Formula & Symmetry & System & Theory & Remark & Result \\
\hline
Zr6Bi2O15 & P2_1, No. 4 & - & DFT (r2SCAN) & - & bulk modulus 118 GPa \\
Au2ReTa2 & I4/mmm, No. 139 & (110) surface plane & r²SCAN+rVV10 & - & work function 4.85 eV \\
PrLaF6 & P321, No. 150 & - & hybrid DFT (HSE06) & 4f levels left out & calculated band gap 9.87 eV \\
Sr3Si4Se & Pnma & - & DFT (r2SCAN) & - & density 3.43 g/cm³; energy above competing phases 47 meV/atom; cohesive energy 4.19 eV/atom \\
Zr4SeS7 & P3m1 & - & hybrid DFT (HSE06) & - & calculated band gap 1.73 eV \\
NbKTe2 & P6_3/mmc, No. 194 & - & r²SCAN+rVV10 & - & net magnetic moment 0.00 μB/atom \\
RbInTeSe & R3m & - & r²SCAN+rVV10 & - & density 5.31 g/cm³; energy above competing phases 123 meV/atom; cohesive energy 3.04 eV/atom \\
Ta3VN4 & P-6m2 & (40-41) surface & DFT (r2SCAN) & - & surface energy 3.13 J/m2 \\
Ga2PtFe & P2_1, No. 4 & - & DFT (r2SCAN) & - & volume 14.3 Å³/atom \\
ordered Ge0.125Si0.875 & I-42m, No. 121 & - & r²SCAN+rVV10 & - & formation energy 0.00 eV/atom \\
Cu7BiK40O16Se8 & Fmm2, No. 42 & - & HSEsol & - & calculated band gap with spin-orbit coupling 1.78 eV; density 2.69 g/cm³; energy above competing phases 18 meV/atom \\
ZnBeS2 & Pmc21 & neutral Zn vacancy, Zn-rich & DFT (r2SCAN) & - & formation energy 4.53 eV \\